Simulation summary

Formula; System; Theory; Remark; Pristine-wall migration barrier for the same area of wall [eV]
substitutional Y_Hf defect at the (010) 180° domain wall of Pca2_1 HfO₂; same tetragonal pattern either side, aligned polar layers, biaxial strain of -2% across the polar axis, charge state -1, defect position (0, 0, 0) relative to the non-polar parent cell, one defect per 52 Å² of wall, wall stepping with oxygen held in its cation tetrahedron; LDA on r2SCAN+rVV10 geometries; "not checked against measurements; may be far too low, as this method favours a form midway through the step"; 0.064
substitutional Y_Hf defect at the (010) 180° domain wall of Pca2_1 Hf₀.₅Zr₀.₅O₂; tetragonal pattern kept, polar layers in register, cations ordered in planes alternating along c, -1% biaxial strain across the polar axis, charge -1, defect at (0, 0, 0) of the non-polar parent cell, one defect per 53 Å² of wall, wall moving with O staying in its cation tetrahedron; r2SCAN on r2SCAN+rVV10 geometries; not checked against measurements; 0.116
Si in place of Hf at the 180° domain wall on (010) in polar orthorhombic (Pca21) Hf0.5Zr0.5O2; with the tetragonal pattern kept and the polar layers in register, cations ordered in planes that alternate along c, at -1% biaxial strain across the polar axis, charge 0, defect at (0, 0, 0) of the non-polar parent's cell, one defect per 53 Å² of wall, wall moving with oxygen staying in its cation tetrahedron; PBEsol on r2SCAN+rVV10 geometries; not checked against measurements; 0.080
W in place of Hf at the 180° domain wall on (100) in polar orthorhombic (Pca21) HfO2; with the tetragonal pattern kept and the polar layers in register, charge +2, defect at (0, 0, 0) of the non-polar parent's cell, one defect per 51 Å² of wall, wall moving with oxygen staying in its cation tetrahedron; r2SCAN on r2SCAN+rVV10 geometries; "not checked against measurements; depends on the cell's width"; 0.321